Formula & Symmetry & Functional & Result \\
\hline
MgRuGa intermetallic & Cmcm, #63 & r²SCAN & C$_{44}$ 45.8 GPa; C$_{55}$ 61.9 GPa; C$_{66}$ 68.5 GPa \\
C12H26Br2CaN6O8 & P-1 & r2SCAN+rVV10 & C$_{45}$ 5.3 GPa; C$_{46}$ -3.5 GPa; C$_{56}$ -1.7 GPa \\
barium gallium antimonide Ba$_7$Ga$_4$Sb$_9$ & Pmmn, #59 & r2SCAN+rVV10 & C$_{11}$ 71.7 GPa; C$_{12}$ 30.5 GPa; C$_{13}$ 23.7 GPa; C$_{22}$ 47.7 GPa; C$_{23}$ 12.2 GPa; C$_{33}$ 71.1 GPa \\
KRe$_2$O$_4$F$_7$ & P2/c, #13 & r2SCAN+rVV10 & C$_{46}$ -0.2 GPa \\
HfTiNbSn intermetallic & P4mm, #99 & r²SCAN & C$_{11}$ 171 GPa; C$_{12}$ 116 GPa; C$_{13}$ 92.9 GPa; C$_{33}$ 193 GPa; C$_{44}$ 75.9 GPa; C$_{66}$ 61.1 GPa \\
Sc6AuAs2Se3 & C2/m & r²SCAN & C$_{44}$ 70.8 GPa; C$_{55}$ 34.7 GPa; C$_{66}$ 31.7 GPa; C$_{15}$ 17.3 GPa; C$_{25}$ -9.3 GPa; C$_{35}$ -10.9 GPa \\
strontium zinc antimonide Sr$_2$ZnSb$_2$ & Ibam, #72 & r2SCAN+rVV10 & C$_{11}$ 75.0 GPa; C$_{12}$ 26.4 GPa; C$_{13}$ 24.1 GPa; C$_{22}$ 83.9 GPa; C$_{23}$ 18.5 GPa; C$_{33}$ 76.8 GPa \\
HfIr2Zn & P4/mmm & r²SCAN & C$_{11}$ 311 GPa; C$_{12}$ 168 GPa; C$_{13}$ 202 GPa; C$_{33}$ 297 GPa; C$_{44}$ 110 GPa; C$_{66}$ 137 GPa \\
C$_{12}$H$_{14}$O$_4$Zn & Cc, #9 & r2SCAN+rVV10 & C$_{11}$ 53.8 GPa; C$_{12}$ 17.6 GPa; C$_{13}$ 29.3 GPa; C$_{22}$ 22.0 GPa; C$_{23}$ 11.7 GPa; C$_{33}$ 38.9 GPa \\
Ba$_4$RhSbO$_8$ & Cmmm, #65 & r²SCAN & C$_{11}$ 206 GPa; C$_{12}$ 59.4 GPa; C$_{13}$ 83.2 GPa; C$_{22}$ 194 GPa; C$_{23}$ 62.0 GPa; C$_{33}$ 207 GPa \\
calcium gallium arsenide Ca$_5$Ga$_2$As$_6$ & Pbam, #55 & r²SCAN & C$_{44}$ 35.2 GPa; C$_{55}$ 30.5 GPa; C$_{66}$ 37.7 GPa \\
Sc6GeSi2Se3 & C2/m & r²SCAN & C$_{11}$ 174 GPa; C$_{12}$ 35.0 GPa; C$_{13}$ 34.0 GPa; C$_{22}$ 137 GPa; C$_{23}$ 65.2 GPa; C$_{33}$ 141 GPa \\
yttrium copper oxide YCu$_2$O$_4$ & C2/c, #15 & r²SCAN & C$_{11}$ 242 GPa; C$_{12}$ 116 GPa; C$_{13}$ 127 GPa; C$_{22}$ 403 GPa; C$_{23}$ 123 GPa; C$_{33}$ 233 GPa \\
silver iridium oxide Ag$_2$IrO$_4$ & C2/m, #12 & r²SCAN & C$_{11}$ 171 GPa; C$_{12}$ 80.5 GPa; C$_{13}$ 103 GPa; C$_{22}$ 230 GPa; C$_{23}$ 92.4 GPa; C$_{33}$ 195 GPa \\
LaPdAuSn intermetallic & P-3m1, #164 & r²SCAN & C$_{11}$ 142 GPa; C$_{12}$ 77.7 GPa; C$_{13}$ 71.1 GPa; C$_{33}$ 89.6 GPa; C$_{44}$ 27.1 GPa; C$_{14}$ -9.3 GPa \\
Ti$_8$MoBi$_2$ intermetallic & C2/m, #12 & r²SCAN & C$_{44}$ 53.2 GPa; C$_{55}$ 35.9 GPa; C$_{66}$ 51.6 GPa; C$_{15}$ -7.1 GPa; C$_{25}$ 13.8 GPa; C$_{35}$ 2.3 GPa \\